Calculated properties

r2SCAN+rVV10 predicts that wurtzite GaN with Mg on 18.8% of the cation sites and compensating vacancies on 6.25% of the N sites (stress-free, one quasi-random Ga39Mg9N45 cell) (remark: not checked against measurements) has an a-axis lattice constant of 3.235 Å and a unit-cell edge c of 5.215 Å. r2SCAN predicts that indium-doped AlN, hexagonal BN-like polymorph with planarity enforced, 16.7% cation-site doping (epitaxially strained to the (0001) plane of the wurtzite phase at -2% biaxial strain, single Al40In8N48 SQS) (remark: not checked against measurements) has an a-axis lattice constant of 3.113 Å and a unit-cell edge c of 5.079 Å. r2SCAN+rVV10 predicts that zinc blende AlN with Mg on 8.33% of the cation sites and O on 8.33% of the anion sites (stress-free, one quasi-random Al44Mg4N44O4 cell) (remark: not checked against measurements) has an a-axis lattice constant of 4.382 Å. r2SCAN predicts that InPdY (#189) has a cell parameter a of 7.692 Å and a unit-cell edge length c of 3.824 Å. As measured, it has a = 7.649, c = 3.819 Å (Fe2P type). r2SCAN gives polar orthorhombic (Pca21) HfO2 with Gd on 6.25% of the cation sites and Ta on 6.25% of the cation sites (zero external stress, random alloy modelled by one Hf28Gd2Ta2O64 SQS) (remark: not checked against measurements) an a-axis lattice constant of 5.260 Å, a lattice parameter b of 5.050 Å and a unit-cell edge c of 5.076 Å. r2SCAN+rVV10 gives ZrO2 (polar orthorhombic, Pca2_1) co-doped with Gd on 3.12% and Sc on 3.12% of cation sites, with charge-compensating vacancies on 1.56% of the O sublattice (zero external stress, random alloy modelled by one Zr30GdScO63 SQS) (remark: not checked against measurements) an a-axis lattice constant of 5.273 Å, a lattice parameter b of 5.073 Å and a unit-cell edge c of 5.107 Å. PBEsol gives Pca2₁ Hf0.5Zr0.5O2 with 3.12% Ca on cation sites, compensated by vacancies on 1.56% of O sites (zero external stress, random alloy modelled by one Zr16Hf15CaO63 SQS) (remark: not checked against measurements) an a-axis lattice constant of 5.245 Å, a lattice parameter b of 5.039 Å and a unit-cell edge c of 5.077 Å. LDA predicts that layered hexagonal (held flat) AlN with Sc on 8.33% of the cation sites (clamped to the wurtzite phase's (0001) plane at +3% biaxial strain, one quasi-random Al44Sc4N48 cell) (remark: not checked against measurements) has an a-axis lattice constant of 3.219 Å and a unit-cell edge c of 4.235 Å. PBEsol gives wurtzite ZnO with 25% Cd on the cation sublattice ((0001) layer biaxially strained by +3%, one Zn36Cd12O48 quasirandom cell, no configurational averaging) (remark: not checked against measurements) an a-axis lattice constant of 3.420 Å and a unit-cell edge c of 5.126 Å. PBEsol gives rutile TiO2 with 1 Ba for Ti and 1 O vacancy in 12 formula units (lowest arrangement found, stress-free, space group P1, the ideal rutile cell's axes a ≤ b) (remark: not checked against measurements; the rutile cell is probably only metastable; the rutile cell is partly reconstructed; the rutile cell can't hold a distortion that may lower it) an a-axis lattice constant of 4.642 Å, a b of 4.741 Å, a cell parameter along the c axis of 2.948 Å, a volume per f.u. of 32.39 Å3 and a maximum deviation of the cell angles from 90° of 2.9 degrees. LDA gives polar orthorhombic (Pca21) HfO2 with N on 1.56% of the anion sites and F on 1.56% of the anion sites (Hf32O62NF cell at its equilibrium lattice parameters) (remark: not checked against measurements) an a-axis lattice constant of 5.183 Å, a lattice parameter b of 4.981 Å and a unit-cell edge c of 5.006 Å. r2SCAN+rVV10 gives Pca2₁ HfO2 with 6.25% Y on cation sites, compensated by vacancies on 1.56% of O sites ((001) layer biaxially strained by 0%, one Hf30Y2O63 quasirandom cell, no configurational averaging) (remark: not checked against measurements) an a-axis lattice constant of 5.245 Å, a lattice parameter b of 5.034 Å and a unit-cell edge c of 5.073 Å. PBEsol gives Zr-doped SrTiO3 perovskite (4 Zr replacing Ti per 8 f.u.) (stress-free SQS, single configuration, sp. gr. Cc, pseudocubic c ≥ b ≥ a) (remark: not checked against measurements) an a-axis lattice constant of 3.981 Å, a b of 4.009 Å, a cell parameter along the c axis of 4.009 Å, a volume per f.u. of 63.97 Å3, a mean octahedron–anion–octahedron bond angle of 161.8 degrees and a maximum deviation of the cell angles from 90° of 0.1 degrees. PBEsol gives Pca2₁ ZrO2 with 6.25% Ga on cation sites, compensated by vacancies on 1.56% of O sites ((001) layer biaxially strained by +1%, one Zr30Ga2O63 quasirandom cell, no configurational averaging) (remark: not checked against measurements) an a-axis lattice constant of 5.300 Å, a lattice parameter b of 5.091 Å and a unit-cell edge c of 5.037 Å. PBEsol predicts that zinc blende Al0.75Sc0.25N with In on 16.7% of the cation sites (stress-free, one quasi-random Al28Sc12In8N48 cell) (remark: not checked against measurements) has an a-axis lattice constant of 4.590 Å. r2SCAN+rVV10 predicts that wurtzite Al0.67Sc0.33N with Mg on 2.08% of the cation sites and O on 2.08% of the anion sites (stress-free, one quasi-random Al31Sc16MgN47O cell) (remark: not checked against measurements) has an a-axis lattice constant of 3.267 Å and a unit-cell edge c of 4.989 Å.